Calculated properties

Compound, Symmetry, System, Theory, Remark, Result
tantalum nitride TaN, "P-6m2, No. 187", "migration of the P interstitial, kick-out configuration with P in place of N at the energy minimum, taken at the highest saddle for 3D migration, with 2 N and 3 Ta around P", r²SCAN, -, Bader charge of P 0.40 e; Bader volume of P 10.3 Å³
zinc-blende GaP, F-43m, "Mg on Ga's site next to Te on P's site, charge 0", r²SCAN, -, Bader charge of P (mean over 3 atoms 3.0 Å from the defect's centre) -1.07 e; Bader charge of Ga (mean over 3 atoms 3.3 Å from the defect's centre) 0.76 e; Bader charge of Ga (mean over 2 atoms 4.0 Å from the defect's centre) 0.80 e; Bader charge of Ga (mean over 3 atoms 4.8 Å from the defect's centre) 0.79 e; Bader charge of P (mean over 3 atoms 5.1 Å from the defect's centre) -0.79 e
Si₂N₂O, "Cmc2₁, No. 36", "P–P defect pair (PSi–PSi), charge 0, atom: P with 1 O at 1.61 Å and 2 N at 1.76 to 1.78 Å, part of the defect", r²SCAN, -, Bader charge of P (ground state) 2.10 e
intermetallic Ni₃Al, "Pm-3m, No. 221", "P interstitial (Pᵢ), most favorable position, P 6-fold coordinated by Ni", r²SCAN, "run without spin, though r2SCAN would give the crystal moments", Bader charge of P -0.11 e; Bader volume of P 10.7 Å³
amorphous SiO₂ surface with OH at an areal density of 4.1 nm⁻², -, "P atom (in ClOP; bonded to O and Cl, and to 2 O of the surface) of the adsorbed product of the step O-H* + O-POCl2* → (O)2POCl* + HCl (earlier: POCl3 binds at O-H and loses Cl as HCl), surface concentration Γ = 0.69 nm⁻²", r2SCAN on r2SCAN+rVV10 geometries, "one small patch, and a learned potential made the glass; the surface is metastable, as it has a lower form; the product may have lower forms", "Bader charge of P (ground state) 3.57 e; Bader charge of P (with the core hole, counting its charge) 3.06 e; adsorbate's gain of Bader electrons with the core hole (which overstates the charge transfer) 0.58"
ruthenium oxide RuO₂, "P4₂/mnm, No. 136", "migration of the P interstitial, at the highest-energy saddle point for 3D diffusion, P coordinated by 5 O", r²SCAN, "run without spin, though r2SCAN would give the crystal moments", Bader charge of P 3.16 e; Bader volume of P 4.0 Å³
indium phosphide InP, -, "Cd–Si defect pair (CdIn–SiIn), charge state 0", r²SCAN, -, Bader charge of P (one atom 1.3 Å from the defect's centre) -1.03 e; Bader charge of P (mean over 2 atoms 3.1 Å from the defect's centre) -1.02 e; Bader charge of P (mean over 2 atoms 3.3 Å from the defect's centre) -0.81 e; Bader charge of In (mean over 2 atoms 3.5 Å from the defect's centre) 0.82 e; Bader charge of In (mean over 2 atoms 3.6 Å from the defect's centre) 0.82 e; Bader charge of P (one atom 4.2 Å from the defect's centre) -1.03 e
zircon-type ZrSiO₄, -, "P–vacancy defect pair (PSi–VSi), charge -3, atom: P with 4 O at 1.53 to 1.55 Å, part of the defect", r²SCAN, -, Bader charge of P (ground state) 3.75 e